DFT (r2SCAN) run on SnTaS3 in Pnma, #62 finished: heat of formation = -0.9 eV per atom
DFT (r2SCAN) run on HfTa7Fe10Sb8 in R3m finished: heat of formation = -0.1 eV per atom